{"formula": "single Al adatom on Al(111) with 25% of the surface-layer atoms replaced by Cr", "xc": "transition-state theory on RPBE with PBEsol's prefactor", "remark": "not checked against measurements; the added element's arrangement is assumed; only a scale, as the barrier is under 3 kT", "Γ_hop per path in the easiest direction at 250 °C [s⁻¹]": 4.7e+10, "Γ_hop per path in the easiest direction at 400 °C [s⁻¹]": 9.1e+10}
{"formula": "a single Sb adatom on Au(111)", "xc": "transition-state theory on r2SCAN+rVV10", "remark": "this method missed its lab check on barriers", "Γ_hop per path in the easiest direction at 25 °C [s⁻¹]": 5.6e+08, "Γ_hop per path in the easiest direction at 100 °C [s⁻¹]": 3e+09, "Γ_hop per path in the easiest direction at 250 °C [s⁻¹]": 2.1e+10, "Γ_hop per path in the easiest direction at 400 °C [s⁻¹]": 6e+10}
{"formula": "a single Co adatom on two layers of pseudomorphic Ir on Ru(0001)", "xc": "transition-state theory on RPBE with r2SCAN+rVV10's prefactor", "remark": "not checked against measurements; the added element's arrangement is assumed", "Γ_hop per path in the easiest direction at 25 °C [s⁻¹]": 1.9e+08, "Γ_hop per path in the easiest direction at 100 °C [s⁻¹]": 1.3e+09, "Γ_hop per path in the easiest direction at 250 °C [s⁻¹]": 1.1e+10, "Γ_hop per path in the easiest direction at 400 °C [s⁻¹]": 3.6e+10}
{"formula": "single Ga adatom on clean AlN(10-10)", "xc": "transition-state theory on HSE06//r2SCAN+rVV10 with r2SCAN+rVV10's prefactor", "remark": "the same calculation in r2SCAN+rVV10 missed its lab check on barriers", "Γ_hop per path in the easiest direction at 25 °C [s⁻¹]": 1.6e+08, "Γ_hop per path in the easiest direction at 100 °C [s⁻¹]": 1.1e+09, "Γ_hop per path in the easiest direction at 250 °C [s⁻¹]": 9.4e+09, "Γ_hop per path in the easiest direction at 400 °C [s⁻¹]": 3.1e+10}